Compound & Functional & Remark & Result \\
\hline
2L-GeBi$_2$Se$_4$ & r2SCAN+rVV10 & this method failed a lab check: work of separation & separation work 0.303 J/m² \\
Sr$_3$SiO$_5$(101) [P4/ncc]/BaGeF$_6$(11$\bar{2}$0) [R$\bar{3}$m] interface & r2SCAN+rVV10 & - & interface separation energy 0.974 J/m²; closest atomic contact across the interface 2.40 Å; potential step due to the interface dipole -0.629 eV \\
Ag(111) on MoO3(100) (molybdite structure) & r2SCAN+rVV10 & this method failed a lab check: a work of adhesion's change between two substrates & work of interfacial separation per unit area 0.690 J/m²; W$_{ad}$ (capped at 2γ_metal) 0.692 J/m²; wetting angle θ 116 degrees \\
Ir(100) [Fm$\bar{3}$m]/Nb$_5$N$_6$(10$\bar{1}$0) [P6$_3$/mcm] interface, lattice match 3 & r2SCAN+rVV10 & - & interface separation energy 5.21 J/m²; closest atomic contact across the interface 2.12 Å; ΔΦ (film relative to the substrate) 2.19 eV \\